Simulation summary

## wolframite-type InVO4 (P2/c), (11-1) surface, ending in 2 O over O
r²SCAN results
outer atoms move out from slab middle (O): -0.01 Å

## cubic K2PtBr6 (Fm-3m), (110) surface, ending in 2 Br over K2PtBr2
r2SCAN+rVV10 results
outer atoms move out from slab middle (Br): -0.07 Å

## Sr2Au4GaSi3(112) surface (P-4m2), AuSi termination above Sr2Au2GaSi
r²SCAN results
outer atoms move out from slab middle (Au): -0.39 Å
outer atoms move out from slab middle (Si): -0.03 Å

## Ti6C3N2(10-1) surface (C2/m), Ti termination above Ti4C3N2
r²SCAN results
outer atoms move out from slab middle (Ti): -0.15 Å

## Ba4CaS5(10-14) surface (R-3m), S termination above Ba, S and Ba
r2SCAN+rVV10 results
outer atoms move out from slab middle (S): -0.78 Å

## rock-salt nickelous oxide(100) surface, NiO termination above NiO
r2SCAN+U results
outer atoms move out from slab middle (O): -0.01 Å
outer atoms move out from slab middle (Ni): -0.03 Å

## GeSe2 (germanium(IV) selenide) (Ibam), (110) face, Se termination above Se and 2 Ge
r2SCAN+rVV10 results
outer atoms move out from slab middle (Se): 0.01 Å

## YGe(210) surface (Pnma), Ge termination above Y
r²SCAN results
outer atoms move out from slab middle (Ge): 0.05 Å

## Zr3Co(010) surface (Cmcm), Zr termination above 2 Zr
r²SCAN results
outer atoms move out from slab middle (Zr): -0.26 Å

## LaTa3O9 (Pnma), (100) surface, ending in Ta2O3 over O
r²SCAN results
outer atoms move out from slab middle (Ta): -0.36 Å

## Ta5Nb4Fe(110) surface (P4/mmm), Ta5Nb4Fe termination above Ta5Nb4Fe
r²SCAN results
outer atoms move out from slab middle (Nb): -0.01 Å
outer atoms move out from slab middle (Fe): -0.29 Å

## SrCo(CO3)2 (P-1), (011) surface, ending in O over O and C
r2SCAN+U results
outer atoms move out from slab middle (O): -0.26 Å